{"compound": "β-Si3N4", "space_group": "P63/m", "system": "C on Si's site next to a vacancy of Si, charge 0, spin 1, about C1 symmetry, nucleus: N with 1 N at 1.37 Å and 2 Si at 1.84 to 1.85 Å, 3.71 Å from the atom with the most spin", "method": "r2SCAN on HSE06 geometries", "remark": "the ground state is unsure", "e²Qq/h (¹⁴N) [MHz]": 3.94, "Voronoi spin population of the atom [electrons]": 0.401}